Calculated properties

a mean-field microkinetic model on rev-vdW-DF2 (worse than guessing on published processes) run on thermal ALD of Ir on Ir(100) using CpIr(C2H4)2 and O3, doses: 10 Pa for 2 s then 100 Pa for 10 s, with 5 s purges (remark: this model missed its lab check; the model has no sink for the precursor's carbon, so any that stays limits growth; self-limited growth; not yet steady) finished: net Ir growth per cycle (100 °C) = 1.6 atoms/nm²